Computed values

formula	space group	system	functional	result
Sr2(O2)F2(11-1)	C2/m	F termination above O, from the bulk band edges	r2SCAN	E_vac − E_VBM 4.72 eV
YSbSe3	P21/m	tin incorporated on the antimony sublattice	r²SCAN+rVV10 with HSE06 band edges	E_ZPL (electron capture, initial charge 0) 1.01 eV; relaxation energy for electron capture in charge state 0 0.28 eV; average phonon energy ⟨ħω⟩ for electron trapping at a defect of charge 0 20 meV; S (Huang–Rhys, lower bound) for e⁻ capture at q = 0 14.1; classical electron capture barrier ΔEb (initial charge 0) 0.46 eV; emission peak energy for radiative electron capture in charge state 0 0.73 eV
MgHfZn4(0001)	P6/mmm	2 Zn termination above Hf and, on the other side, Mg termination above 2 Zn	r2SCAN	average surface energy 1.10 J/m²; average of the principal surface stresses (mean of both faces, tension positive) 0.6 N/m
Ba3SrMo4O16(001)	P1	Ba termination above O and O, from the bulk band edges	HSE06	E_vac − E_VBM 6.49 eV